[HSE] HfO2/In-terminated InAs(001), O atom (bonded to 1 Hf at 2.05 Å and 2 In at 2.10 to 2.13 Å; at the interface) in a stack (remark: one small model of the interface): oxygen partial atomic charge (IAO scheme, ground state) = -0.83 e